Al₂CdSe₆Zn₂ [P1, #1]
functional: DFT-r2SCAN
harmonic mean of the directional hole effective masses: 1.022 m_e
highest Gamma-point phonon wavenumber of the calculated cell: 362.9 cm-1
E_mix (ref. Zn₃Al₂Se₆ and Cd₃Al₂Se₆, both R3): 1.380 meV/atom

AlGa₂In₂P₅ [R3m, #160]
functional: AM05
harmonic mean of the directional hole effective masses: 0.222 m_e

Mg2SeTe [R-3m]
functional: DFT (LDA)
harmonic mean of the directional hole effective masses: 0.289 m_e

Ag₂CaCl₆Pb [R3, #146]
functional: vdW-DF3-opt1
remark: doubtful
harmonic mean of the directional hole effective masses: 1.385 m_e

HLaSTe [Pm, #6]
functional: DFT-PBEsol
harmonic mean of the directional hole effective masses: 0.601 m_e
Hill shear modulus: 14.61 GPa
VRH Young's modulus: 38.10 GPa
highest Gamma-point phonon wavenumber of the calculated cell: 2475 cm-1
Poisson's ratio from the Hill-averaged bulk and shear moduli: 0.304
longitudinal acoustic velocity (polycrystalline average): 3.232 km/s

BiLaO₂Se [P2₁/m, #11]
functional: DFT-PBEsol
remark: doubtful
harmonic mean of the directional hole effective masses: 0.811 m_e

BeCdHg3Te5 [P1]
functional: DFT-HSE06
harmonic mean of the directional hole effective masses: 0.159 m_e
E_mix (ref. BeCd₄Te₅ and BeHg₄Te₅, both I4̄): 1.200 meV/atom

Ag₂CdGeS₃Se [Cm, #8]
functional: HLE16
remark: doubtful
harmonic mean of the directional hole effective masses: 1.491 m_e

GeMg₂O₆Si [R3, #146]
functional: DFT-PBEsol
harmonic mean of the directional hole effective masses: 2.128 m_e
Hill shear modulus: 111.6 GPa
VRH Young's modulus: 279.8 GPa
highest Gamma-point phonon wavenumber of the calculated cell: 729.4 cm-1
E_mix (ref. MgGeO₃ and MgSiO₃, both R3̄): 5.590 meV/atom
Poisson's ratio from the Hill-averaged bulk and shear moduli: 0.253

AgBi₃O₆ [P2/m, #10]
functional: DFT (LDA)
remark: doubtful
harmonic mean of the directional hole effective masses: 2.378 m_e

Cs2PtP2 [Cmcm]
functional: DFT (LDA)
harmonic mean of the directional hole effective masses: 0.430 m_e
Hill shear modulus: 11.94 GPa
VRH Young's modulus: 31.17 GPa
Poisson's ratio from the Hill-averaged bulk and shear moduli: 0.305
longitudinal acoustic velocity (polycrystalline average): 2.684 km/s

AgLaSSe [P3m1, #156]
functional: rMS-RPBEl
harmonic mean of the directional hole effective masses: 0.679 m_e

NaPZn [P6̄m2, #187]
functional: DFT-PBEsol
harmonic mean of the directional hole effective masses: 0.257 m_e
Hill shear modulus: 22.78 GPa
VRH Young's modulus: 58.61 GPa
elastic tensor component C11: 150.7 GPa
elastic tensor component C12: 53.88 GPa

Ga2SSe2 [Imm2]
functional: PBEsol+D4
remark: doubtful
harmonic mean of the directional hole effective masses: 0.955 m_e

F₆In₂MnZn [Fm3̄m, #225]
functional: DFT-PBEsol
remark: doubtful
harmonic mean of the directional hole effective masses: 2.003 m_e

Bi₂Ca₅O₂ [P4/mmm, #123]
functional: HISS+SOC
harmonic mean of the directional hole effective masses: 0.176 m_e
Hill shear modulus: 35.64 GPa
VRH Young's modulus: 88.04 GPa
elastic tensor component C11: 90.09 GPa
elastic tensor component C12: 55.50 GPa
elastic tensor component C13: 24.36 GPa

LaNaSe₂ [R3̄m, #166]
functional: WC
harmonic mean of the directional hole effective masses: 1.149 m_e

Li₃Se₄V [P4̄3m, #215]
functional: M11-L
harmonic mean of the directional hole effective masses: 1.833 m_e

In3GaSe3S [R3m]
functional: r2SCAN+D3(BJ)
harmonic mean of the directional hole effective masses: 0.270 m_e

ScHfTaO6 [P42nm]
functional: DFT-PBEsol
harmonic mean of the directional hole effective masses: 2.101 m_e
Hill shear modulus: 99.76 GPa
VRH Young's modulus: 258.9 GPa
elastic tensor component C11: 268.7 GPa
elastic tensor component C12: 188.4 GPa

CdCs₂GeS₄ [I4̄, #82]
functional: DFT (LDA)
harmonic mean of the directional hole effective masses: 1.620 m_e

LiNOTi [Pmmn, #59]
functional: BLYP
remark: doubtful
harmonic mean of the directional hole effective masses: 0.375 m_e

ScGaAl2N4 [Cm]
functional: TASK
harmonic mean of the directional hole effective masses: 2.005 m_e

Pb2Sb2O4BrCl [Amm2]
functional: DFT (LDA)
harmonic mean of the directional hole effective masses: 0.845 m_e
Hill shear modulus: 30.85 GPa
VRH Young's modulus: 79.51 GPa
highest Gamma-point phonon wavenumber of the calculated cell: 546.8 cm-1
E_mix (ref. PbSbO₂Br and PbSbO₂Cl, both Cmcm): 2.841 meV/atom
Poisson's ratio from the Hill-averaged bulk and shear moduli: 0.289

KNaAg2Te2 [P-3m1]
functional: DFT (LDA)
remark: doubtful: the gap is so narrow that the bands may be inverted
harmonic mean of the directional hole effective masses: 0.076 m_e

Ba₃HfO₉SnZr [P3m1, #156]
functional: DFT-PBEsol
remark: doubtful
harmonic mean of the directional hole effective masses: 1.178 m_e

LiSn2I5 [C2]
functional: optB88-vdW
harmonic mean of the directional hole effective masses: 0.433 m_e
Hill shear modulus: 7.06 GPa
VRH Young's modulus: 18.02 GPa
Poisson's ratio from the Hill-averaged bulk and shear moduli: 0.276
longitudinal acoustic velocity (polycrystalline average): 2.257 km/s

AlGaSrTe₄ [P4/nbm, #125]
functional: r2SCAN+D3(BJ)-ATM
harmonic mean of the directional hole effective masses: 0.551 m_e

CdSeTe₃Zn₃ [R3m, #160]
functional: WC
harmonic mean of the directional hole effective masses: 0.183 m_e

BrILaO₂Y [Imm2, #44]
functional: HSE06+D3(BJ)
harmonic mean of the directional hole effective masses: 0.839 m_e
Hill shear modulus: 29.38 GPa
VRH Young's modulus: 71.54 GPa
highest Gamma-point phonon wavenumber of the calculated cell: 586.3 cm-1
E_mix (ref. Y₂O₂BrI and La₂O₂BrI, both P4mm): 14.31 meV/atom
Poisson's ratio from the Hill-averaged bulk and shear moduli: 0.218

Ag₂CaS₂ [P3̄m1, #164]
functional: SCAN+rVV10
harmonic mean of the directional hole effective masses: 0.782 m_e

F₃Li₂Rb [I4/mmm, #139]
functional: DFT (LDA)
harmonic mean of the directional hole effective masses: 2.188 m_e